Calculated properties

WTi$_{3}$C$_{4}$ (No. 139) was studied in TM, where its electronic DOS in a window of about ±0.4 eV centered on the Fermi energy equals 0.292 states/eV per atom.
Within HSE03, W substituting for Mo in HfZr2MoC4 (R3m) (1 in 4) (remark: doubtful: the cells may differ in a second way, such as a distortion that only some of them made, so their differences needn't come from the stated change) is found to have an electronic DOS in a window of about ±0.4 eV centered on the Fermi energy of 0.187 states/eV per atom.
Within DFT-r2SCAN, Cs$_{2}$PdS$_{2}$ (No. 36) is found to have a V/N of 30.3 Å3/atom.
The $\mathrm{Zr_{La}}$ defect in LaYBi (No. 139) (1-in-10 replacement) was studied in r2SCAN+SOC, where its electronic DOS in a window of about ±0.4 eV centered on the Fermi energy equals 0.895 states/eV per atom.